When Ni2LaB2C (I4/mmm, no. 139) is calculated with DFT (r2SCAN), the resistivity–mean free path product along the worst axis is 20.5 ×10⁻¹⁶ Ω m².

When Ni3La4Ge12 (Pmm2, no. 25) is calculated with DFT (r2SCAN), the resistivity–mean free path product along the worst axis is 182 ×10⁻¹⁶ Ω m².